Simulation summary

* amorphous In-Ga-Zn-O (In:Ga:Zn = 2:3:1), In atom (bonded to 5 O at 1.98 to 2.47 Å), melt-quench model no. 6, without defects: HSE06 on r²SCAN geometries (remark: such values missed their lab check, which had only other elements; a learned potential made the glass) ¹¹⁵In quadrupolar coupling constant C_Q -427 MHz